Within transition-state theory on optB88-vdW//r2SCAN+rVV10, the reaction F* + MoOCl4 → Cl* + MoOFCl3 on TiN(111):F (one F in each N site of the next layer to grow) (0.93 nm² periodic slab, gas held at 10 Pa) (remark: r2SCAN+rVV10 missed its lab check on sticking probabilities; a lower path may exist; a structure isn't fully relaxed; includes a rearrangement of the surface; its electronic state is in doubt; other bonds change too; the path was followed in a higher electronic state; the saddle may be that of another motion; with estimated vibrations) is found to have a decadic logarithm of the rate coefficient in s⁻¹ for reaction out of the adsorbed state at 250 °C of 9.0. Within optB88-vdW//r2SCAN+rVV10, the reaction Ru(tmm)(CO)3 → C7H5O3Ru* + H* (by C-H scission; Ru(tmm)(CO)3 = tricarbonyl(trimethylenemethane)ruthenium) at a full inhibitor layer of benzenethiol (bound by PhSH → C6H5S* + ½ H2; 1.9 per nm²) on clean Ru(0001) (1.57 nm² surface unit cell) (remark: not checked against measurements; the inhibitors move aside, over an unknown barrier) is found to have a ΔE_rxn (separated reactants → adsorbed products) of -0.20 eV.